{"compound": "trigonal ZnCdO₂", "space_group": "No. 156", "method": "DFT-PBE", "cell parameter a [angstrom]": 3.443, "cell length c [angstrom]": 5.701}
{"compound": "trigonal Al₂PSb", "space_group": "No. 156", "method": "DFT (r2SCAN)", "cell parameter a [angstrom]": 4.102, "cell length c [angstrom]": 6.787}
{"compound": "Ti3VSi8", "space_group": "C222", "system": "Ta substituting for Ti (site 2 of 2), 1 in 6", "method": "DFT-PBEsol", "cell parameter a [angstrom]": 8.130, "cell length b [angstrom]": 8.473, "cell length c [angstrom]": 4.725, "mean dopant–neighbour distance over the 10 closest atoms [angstrom]": 2.682, "atomic volume change ΔΩ/Ω0 [%]": 0.490}
{"compound": "orthorhombic AlTiAs", "space_group": "No. 43", "system": "Ta incorporated on the Ti sublattice, at a (001) biaxial strain of +2.4% (ordered structure's axes), site fraction 1/8", "method": "DFT-PBE", "cell parameter a [angstrom]": 5.174, "cell length b [angstrom]": 9.105, "cell length c [angstrom]": 8.489, "mean dopant–neighbour distance over the 10 closest atoms [angstrom]": 2.843, "atomic volume change ΔΩ/Ω0 [%]": 0.004}
{"compound": "rhombohedral Cd₂SeTe", "space_group": "No. 160", "method": "DFT-PBE", "cell parameter a [angstrom]": 4.533, "cell length c [angstrom]": 22.20, "volumetric mass density [g/cm^3]": 5.439, "mean nearest-neighbour distance [angstrom]": 2.730, "mean Te–neighbor distance (4 nearest neighbors) [angstrom]": 2.833}
{"compound": "trigonal GaIn₃N₄", "space_group": "No. 156", "method": "DFT-PBEsol", "cell parameter a [angstrom]": 3.442, "cell length c [angstrom]": 11.22}
{"compound": "trigonal Pb₆S₅Se", "space_group": "No. 164", "system": "Cu incorporated on the Pb sublattice (site 3 of 3), Cu doping level: 5.56%", "method": "DFT-PBE", "cell parameter a [angstrom]": 4.231, "cell length c [angstrom]": 21.10, "mean dopant–neighbour distance over the 6 closest atoms [angstrom]": 2.789, "atomic volume change ΔΩ/Ω0 [%]": -1.113}
{"compound": "orthorhombic PdPtFe₂", "space_group": "No. 65", "system": "Au incorporated on the Pd sublattice, Au doping level: 25%", "method": "DFT-PBEsol", "cell parameter a [angstrom]": 5.368, "cell length b [angstrom]": 7.456, "cell length c [angstrom]": 2.683, "mean dopant–neighbour distance over the 12 closest atoms [angstrom]": 2.687, "atomic volume change ΔΩ/Ω0 [%]": 1.087}
{"compound": "RuAl", "system": "(110) thin film, with a thickness of about 8 Å", "method": "DFT (LDA)", "cell parameter a [angstrom]": 2.956, "cell length b [angstrom]": 4.180, "mean nearest-neighbour distance [angstrom]": 2.545, "thickness t measured between outermost atomic centres [angstrom]": 6.264}
{"compound": "tetragonal CrMoB₂", "space_group": "No. 109", "method": "DFT-PBE", "cell parameter a [angstrom]": 3.030, "cell length c [angstrom]": 16.44, "volumetric mass density [g/cm^3]": 7.462, "mean nearest-neighbour distance [angstrom]": 2.031, "shortest interatomic contact [angstrom]": 1.818}
{"compound": "trigonal SnTiSe₄", "space_group": "No. 164", "system": "Nb incorporated on the Ti sublattice, biaxial ε∥ = +1% on (0001), doping level 1/4", "method": "PBE+D3(BJ)", "cell parameter a [angstrom]": 3.717, "cell length c [angstrom]": 11.83, "mean dopant–neighbour distance over the 6 closest atoms [angstrom]": 2.628, "atomic volume change ΔΩ/Ω0 [%]": 0.635}
{"compound": "tetragonal zirconium titanate (ZrTiO₄)", "space_group": "No. 119", "system": "Nb incorporated on the Ti sublattice, biaxial ε∥ = -1% on (001), doping level 1/5", "method": "DFT-PBEsol", "cell parameter a [angstrom]": 3.848, "cell length c [angstrom]": 10.36, "mean dopant–neighbour distance over the 6 closest atoms [angstrom]": 1.988, "atomic volume change ΔΩ/Ω0 [%]": 1.051}
{"compound": "cubic dinickel orthosilicate (Ni₂SiO₄)", "space_group": "No. 227", "system": "In incorporated on the Si sublattice, 1 out of 4", "method": "DFT-PBEsol", "cell parameter a [angstrom]": 8.142, "mean dopant–neighbour distance over the 4 closest atoms [angstrom]": 2.033, "atomic volume change ΔΩ/Ω0 [%]": 4.548}
{"compound": "cubic SiSn", "space_group": "No. 216", "system": "Sb incorporated on the Sn sublattice, 1 out of 16", "method": "DFT-PBEsol", "cell parameter a [angstrom]": 6.010, "mean dopant–neighbour distance over the 4 closest atoms [angstrom]": 2.633, "atomic volume change ΔΩ/Ω0 [%]": 0.671}
{"compound": "MgZn3O4", "space_group": "P3m1", "method": "DFT-PBEsol", "cell parameter a [angstrom]": 3.251, "cell length c [angstrom]": 10.37}
{"compound": "triclinic GeSi₂", "space_group": "No. 1", "system": "Al incorporated on the Ge sublattice (next to 1 Ge and 3 Si), 1 out of 8", "method": "DFT-PBEsol", "cell parameter a [angstrom]": 3.905, "cell length b [angstrom]": 6.715, "cell length c [angstrom]": 10.35, "mean dopant–neighbour distance over the 4 closest atoms [angstrom]": 2.428, "atomic volume change ΔΩ/Ω0 [%]": 0.551}
{"compound": "monoclinic ZnCdMg₂O₄", "space_group": "No. 12", "system": "N incorporated on the O sublattice (next to 1 Cd, 3 Mg and 2 Zn), N doping level: 25%", "method": "DFT-PBEsol", "cell parameter a [angstrom]": 10.34, "cell length b [angstrom]": 3.035, "cell length c [angstrom]": 5.466, "mean dopant–neighbour distance over the 6 closest atoms [angstrom]": 2.195, "atomic volume change ΔΩ/Ω0 [%]": 2.020}
{"compound": "tetragonal strontium titanium oxide", "space_group": "No. 140", "system": "Sc incorporated on the Ti sublattice, 1 out of 8", "method": "DFT-PBEsol", "cell parameter a [angstrom]": 5.530, "cell length c [angstrom]": 7.861, "mean dopant–neighbour distance over the 6 closest atoms [angstrom]": 2.049, "atomic volume change ΔΩ/Ω0 [%]": 1.838}
{"compound": "trigonal zinc silicon nitride (ZnSiN₂)", "space_group": "No. 156", "system": "C incorporated on the N sublattice (next to 1 Si), 1 out of 18", "method": "DFT-PBEsol", "cell parameter a [angstrom]": 3.038, "cell length c [angstrom]": 5.234, "average distance from the dopant atom to the nearest neighboring atom [angstrom]": 1.733, "atomic volume change ΔΩ/Ω0 [%]": 0.337}
{"compound": "WC-type vanadium(III) nitride", "system": "C incorporated on the N sublattice, C doping level: 25%", "method": "DFT-PBE", "cell parameter a [angstrom]": 2.764, "cell length c [angstrom]": 2.646, "mean dopant–neighbour distance over the 6 closest atoms [angstrom]": 2.072, "atomic volume change ΔΩ/Ω0 [%]": 1.781}
{"compound": "tetragonal Ir₂LaAs₂", "space_group": "No. 129", "method": "DFT-PBE", "cell parameter a [angstrom]": 4.329, "cell length c [angstrom]": 10.13, "volumetric mass density [g/cm^3]": 11.77, "mean nearest-neighbour distance [angstrom]": 2.651, "shortest interatomic contact [angstrom]": 2.462}
{"compound": "trigonal MoSeTe", "space_group": "No. 164", "method": "r2SCAN+D3(BJ)", "cell parameter a [angstrom]": 3.418, "cell length c [angstrom]": 13.56, "volumetric mass density [g/cm^3]": 7.323, "mean nearest-neighbour distance [angstrom]": 2.598, "average layer-to-layer distance [angstrom]": 6.782}
{"compound": "HfSnO4", "space_group": "Cmmm", "system": "N substituting for O (next to 2 Hf and 1 Sn), under -0.8% of biaxial strain in the (010) plane ({110} on the underlying tetragonal axes), 12.5% N", "method": "DFT-PBEsol", "cell parameter a [angstrom]": 6.720, "cell length b [angstrom]": 6.860, "cell length c [angstrom]": 3.169, "mean dopant–neighbour distance over the 3 closest atoms [angstrom]": 2.092, "atomic volume change ΔΩ/Ω0 [%]": 0.256}
{"compound": "trigonal VZrHfN₃", "space_group": "No. 156", "system": "W incorporated on the Zr sublattice, 1 out of 4", "method": "DFT-PBEsol", "cell parameter a [angstrom]": 3.113, "cell length c [angstrom]": 7.466, "mean dopant–neighbour distance over the 6 closest atoms [angstrom]": 2.226}
{"compound": "orthorhombic titanium (Ti)", "space_group": "No. 63", "method": "DFT-PBE", "cell parameter a [angstrom]": 2.931, "cell length b [angstrom]": 5.083, "cell length c [angstrom]": 4.643, "volumetric mass density [g/cm^3]": 4.596, "mean nearest-neighbour distance [angstrom]": 2.873, "mean Ti–neighbor distance (12 nearest neighbors) [angstrom]": 2.903, "measured": "Ti (P63/mmc): density 4540 kg/m³ (at STP)"}
{"compound": "hexagonal CuSrP", "space_group": "No. 194", "system": "Te incorporated on the P sublattice, 1 out of 8", "method": "DFT (r2SCAN)", "cell parameter a [angstrom]": 4.129, "cell length c [angstrom]": 8.697, "mean dopant–neighbour distance over the 3 closest atoms [angstrom]": 2.625, "atomic volume change ΔΩ/Ω0 [%]": 3.430}
{"compound": "tetragonal Li₂ClBr", "space_group": "No. 123", "system": "Ca incorporated on the Li sublattice (next to 2 Br and 4 Cl), 1 out of 16", "method": "DFT-PBE", "cell parameter a [angstrom]": 3.836, "cell length c [angstrom]": 5.589, "mean dopant–neighbour distance over the 6 closest atoms [angstrom]": 2.818, "atomic volume change ΔΩ/Ω0 [%]": 8.020}
{"compound": "Ir2Se3", "space_group": "Pbcn", "method": "DFT (r2SCAN)", "cell parameter a [angstrom]": 8.958, "cell length b [angstrom]": 6.351, "cell length c [angstrom]": 6.492}
{"compound": "monoclinic HgCd₂Be₂Te₅", "space_group": "No. 8", "method": "DFT (LDA)", "cell parameter a [angstrom]": 7.416, "cell length b [angstrom]": 4.284, "cell length c [angstrom]": 18.00}
{"compound": "monoclinic WTi₃Si₈", "space_group": "No. 5", "method": "DFT (r2SCAN)", "cell parameter a [angstrom]": 3.502, "cell length b [angstrom]": 13.53, "cell length c [angstrom]": 7.132}
{"compound": "trigonal GaInSe₂", "space_group": "No. 156", "method": "PBE+D3(BJ)", "cell parameter a [angstrom]": 3.894, "cell length c [angstrom]": 16.26, "volumetric mass density [g/cm^3]": 5.327, "mean nearest-neighbour distance [angstrom]": 2.570, "average layer-to-layer distance [angstrom]": 8.130}
{"compound": "trigonal Mo₃WS₃Se₅", "space_group": "No. 156", "method": "PBE+D3(BJ)", "cell parameter a [angstrom]": 3.229, "cell length c [angstrom]": 25.00}